At the PBE level, TaWCN in Pmm2 shows an average DOS within approximately ±0.2 eV of the Fermi level of 0.081 states/eV per atom.